[HSE06] La3InO6 (Ia-3): calculated min. direct gap = 3.33 eV
[HSE06] HfSi2O6 (C2/c): calculated min. direct gap = 6.45 eV, calculated Eg^SOC = 6.37 eV
[HSE06] MgZr2O5 (Cmcm): calculated min. direct gap = 6.16 eV
[HSE06] sodium tellurate(IV) (Na2TeO3) (P2_1/c): calculated min. direct gap = 4.37 eV, calculated Eg^SOC = 4.30 eV